Simulation summary

ordered Ta0.8Nb0.2 (I4/m, No. 87) was studied in r²SCAN, where its V/N equals 18.0 Å3/atom.

Within AM05, the neutral V_Cd defect (site 3 of 3) in Cd3InAlO6 (R3m, No. 160) (relative to the pure elements, supercell of 33 atoms) (remark: doubtful: it includes the strain energy of another functional's geometry) is found to have an E_f of 5.09 eV.

Within WC, the Fe2CoNi3 (010) surface (Cmmm, No. 65) (slab thickness = 20.9 Å) is found to have a calculated energy band gap of 0.00 eV.

The neutral H_i defect in W3B (Cmcm, No. 63) (supercell of 24 atoms, under boron-rich conditions) was studied in revTPSS (remark: doubtful: it includes the strain energy of another functional's geometry), where its E_f equals 0.16 eV.

Within GGA-PBEsol, Rb2NiBr4Cl2 (I4/mmm) (remark: without LO-TO splitting) is found to have a highest-frequency Γ mode without LO–TO splitting of 358 cm⁻¹.

Pd3Cd (P63/mmc) was studied in r²SCAN, where its single-crystal elastic constant C33 equals 243.1 GPa, its single-crystal elastic constant C44 equals 31.48 GPa, its Hill-averaged Poisson ratio equals 0.394, its polycrystalline P-wave velocity equals 4.187 km/s, its aggregate shear-wave velocity V_S equals 1.750 km/s and its θ_D^el equals 234.3 K.

Within PBEsol+D3, the MgCd2Hg2S5 (100) surface (Imm2, No. 44) (slab thickness = 8.2 Å) is found to have an ionization energy of 5.87 eV.

Cs2SiH2F4 (C2/m) was studied in N12-SX, where its calculated smallest direct gap equals 7.429 eV.